DFT results

HSE06 on r²SCAN geometries gives an O atom (bonded to 1 Ga and 3 Zn; 3.01 Å from the defect) at an O vacancy (charge +2; the missing O was bonded to 2 Ga and 2 Zn; nearest metals Ga at 1.8 Å, Ga at 2.0 Å, Zn at 2.1 Å, Zn at 2.6 Å and Zn at 3.4 Å) in Ga-Zn-O in the amorphous phase (Ga:Zn at. ratio 1:1) (remark: such values missed their lab check; a learned potential made the glass) a ¹⁷O NMR quadrupolar coupling parameter C_Q of 2.94 MHz.